Calculated properties

When CaAgS<sub>2</sub>O<sub>8</sub> [P-1] is calculated with DFT (r2SCAN), the silver electric field gradient (V<sub>zz</sub>) is 4.34 ×10²¹ V/m², the Ag quadrupolar asymmetry parameter η<sub>Q</sub> is 0.71, the calcium electric field gradient (V<sub>zz</sub>) is -2.39 ×10²¹ V/m², the Ca quadrupolar asymmetry parameter η<sub>Q</sub> is 0.10, the absolute value of eQV_zz/h at the calcium nucleus is 2.36 MHz and the frequency of the uppermost Ca NQR line is 0.505 MHz.
We ran r2SCAN+U on SnCoAc<sub>2</sub>O<sub>6</sub> [C2/m] and found that its energy above the hull (EAH) is 0.0 meV atom⁻¹, its crystallographic density D<sub>x</sub> is 8.86 g/cm^3 and its heat of formation with spin-orbit effects included is -2.775 eV per atom.
We ran DFT (r2SCAN) on LaRhPtP [P4/nmm] and found that its DOS(E<sub>F</sub>) is 0.55 per eV per atom.
We ran DFT (r2SCAN) on Zn<sub>5</sub>Ag<sub>2</sub> [R-3m] and found that its silver electric field gradient (V<sub>zz</sub>) is 0.48 ×10²¹ V/m² and its Ag quadrupolar asymmetry parameter η<sub>Q</sub> is 0.00.
When NaLi2BP2O8 [P-1] is calculated with DFT (r2SCAN), the hole effective mass m<sub>h</sub>* at 9° from [100] is 2.6 m_e, the effective mass of holes at 10° to the ab-plane normal is 5.4 m_e and the effective hole mass along a direction 4 degrees from the crystallographic b axis is 16 m_e.
When InAcO<sub>3</sub> [Pnma] is calculated with r2SCAN shifted to the HSE06 gap, the long-wavelength limit of the optical refractive index n<sub>∞</sub> is 2.03, the optical dielectric constant is 4.13, the 589 nm refractive index is 2.07, the optical birefringence (λ → ∞) is 0.017, the Δn at 589 nm is 0.018 and the V-number is 35.
We ran DFT (r2SCAN) on AuAgZr [P-6m2] and found that its zirconium 4d occupation number per atom is 3.2, its DOS-weighted average of E − E<sub>F</sub> over occupied Zr 4d states is -1.86 eV, its silver 4d occupation number per atom is 9.7, its DOS-weighted average of E − E<sub>F</sub> over occupied Ag 4d states is -5.05 eV, its gold 5d occupation number per atom is 9.6 and its DOS-weighted average of E − E<sub>F</sub> over occupied Au 5d states is -4.79 eV.
We ran DFT (r2SCAN) on ReCa<sub>2</sub>KN<sub>4</sub> [Pmn2<sub>1</sub>] and found that its closest Re–N contact distance is 1.81 angstrom, its closest Ca–N contact distance is 2.33 angstrom and its closest K–N contact distance is 2.77 angstrom.